orthorhombic Mg₃AsN in Pnma, #62, neutral nitrogen monovacancy (V_N) | r2SCAN | vacancy-induced Δμ_tot 0.00 μ_B
rhombohedral SrCa₃Hf₄O₁₂ in R3, #146, neutral oxygen monovacancy (V_O) | r2SCAN | vacancy-induced Δμ_tot 0.00 μ_B
TbCuAuAs2 in P3m1, neutral Tb vacancy | r2SCAN (remark: 4f moments left out) | vacancy-induced Δμ_tot 0.00 μ_B
Ti2CoPd5 in Pmmm, neutral Ti vacancy | r2SCAN | vacancy-induced Δμ_tot 3.59 μ_B
cubic Na₃Ba₂Th₃F₁₈ in Im3̄m, #229, neutral thorium monovacancy (V_Th) | r2SCAN | vacancy-induced Δμ_tot 0.00 μ_B
triclinic Cs₈Fe₈SnSi₁₅O₄₈ in P1, #1, neutral oxygen monovacancy (V_O) | r2SCAN+U | vacancy-induced Δμ_tot 0.00 μ_B
Sr13Nd3Al8Ta8O48 in F-43m, neutral O vacancy | r2SCAN+U (remark: 4f moments left out) | vacancy-induced Δμ_tot 0.08 μ_B
tetragonal Ba₂Zr₂O₅ in P4/mmm, #123, neutral oxygen monovacancy (V_O) | r2SCAN | vacancy-induced Δμ_tot 0.00 μ_B
Li31Zr16N31 in Cm, neutral N vacancy | r2SCAN | vacancy-induced Δμ_tot 0.98 μ_B
cubic KCu₃Ge₄Si₃S₁₂ in P4̄3n, #218, neutral germanium monovacancy (V_Ge) | r2SCAN+rVV10 | vacancy-induced Δμ_tot 1.95 μ_B
monoclinic La₄RhSn₄ in C2/m, #12, neutral tin monovacancy (V_Sn) | r2SCAN | vacancy-induced Δμ_tot 0.50 μ_B
tetragonal Sr₄GeSe₂ in I4̄2d, #122, neutral selenium monovacancy (V_Se) | r2SCAN | vacancy-induced Δμ_tot 0.00 μ_B
cubic Sc₄Pt₁₂Be in Im3̄m, #229, neutral scandium monovacancy (V_Sc) | r2SCAN | vacancy-induced Δμ_tot 0.00 μ_B
Os3Ga2As5 in I-43m, neutral Ga vacancy | r2SCAN | vacancy-induced Δμ_tot 0.00 μ_B
rhombohedral Na₂Ba₃HgPo₂Te₂ in R3̄m, #166, neutral tellurium monovacancy (V_Te) | r2SCAN+rVV10 | vacancy-induced Δμ_tot 0.00 μ_B
defect chalcopyrite HgIn₂Se₄, neutral indium monovacancy (V_In) | r2SCAN+rVV10 | vacancy-induced Δμ_tot 1 μ_B
orthorhombic W₂C, neutral carbon monovacancy (V_C) | r2SCAN | vacancy-induced Δμ_tot 0.00 μ_B
tetragonal HfPt₅Sn in P4/mmm, #123, neutral platinum monovacancy (V_Pt) | LDA | vacancy-induced Δμ_tot 0.00 μ_B
perovskite LaInO₃, neutral oxygen monovacancy (V_O) | HSE06 | vacancy-induced Δμ_tot 0.00 μ_B
Li13MgScZr6N14 in P3, neutral N vacancy | r2SCAN | vacancy-induced Δμ_tot 0.00 μ_B
monoclinic ScIn₂(BO₃)₃ in C2/c, #15, neutral oxygen monovacancy (V_O) | r2SCAN | vacancy-induced Δμ_tot 0.00 μ_B
hexagonal HfNiPd₂ in P6₃/mmc, #194, neutral nickel monovacancy (V_Ni) | r2SCAN | vacancy-induced Δμ_tot 0.00 μ_B
BGO (Bi₄Ge₃O₁₂), neutral bismuth monovacancy (V_Bi) | r2SCAN | vacancy-induced Δμ_tot 1 μ_B
monoclinic BaIrO₃ in C2/m, #12, neutral oxygen monovacancy (V_O) | r2SCAN | vacancy-induced Δμ_tot 0.15 μ_B